Within GGA-PBEsol, Cs2AgCuBr6 (I4/mmm) is found to have a volume per atom of 30.3 Å3/atom.
cubic LaCe3Pt16In4 (P-43m) was studied in MACE-MPA-0 (machine-learned potential), where its volume per atom equals 19.0 Å3/atom.
Within MACE-MPA-0 (machine-learned potential), monoclinic MgCd5Te6 (Cm) is found to have a volume per atom of 36.5 Å3/atom.
monoclinic RuPSe (P21/c) was studied in r2SCAN+D3(BJ)-ATM, where its volume per atom equals 16.3 Å3/atom.
Within r2SCAN meta-GGA, monoclinic Ga2Te2Se (Cc) is found to have a volume per atom of 30.1 Å3/atom.
Within GGA-PBEsol, monoclinic Co4PdPt2Mn2 (C2/m) is found to have a volume per atom of 12.6 Å3/atom.
Zr8Au (I4/mmm) was studied in EAM (force field), where its volume per atom equals 23.1 Å3/atom.
orthorhombic In2PAs (Pmc21) was studied in r2SCAN meta-GGA, where its volume per atom equals 27.1 Å3/atom.